{"formula": "CrAl4(100) slab", "sg": "I4/m", "case": "9.7 Å film", "xc": "r2SCAN+SOC", "remark": "doubtful", "magnetization M [μB/atom]": 0.2}